Computed values

PET-OMAD-S (machine-learned potential) gives scandium monoarsenide (Fm-3m) (with the lattice vectors of ScSb) (remark: without LO-TO splitting) a highest Γ-point phonon frequency of 140 1/cm.
HSE06@PBE predicts that HfSnO4 (P-3m1) (biaxially strained by +2% in the (0001) plane) has a calculated lowest direct bandgap of 3.379 eV.
LAK predicts that a 2D sheet of Pb3GeSe4 (remark: doubtful: it includes the strain energy of another functional's geometry) has a heat of formation of -0.2 eV atom⁻¹.
r2SCAN+D3(BJ) gives orthorhombic SiSe2 (Ibam) (-1.5% biaxial strain in the (001) plane) an electron effective mass m* of 0.62 m₀.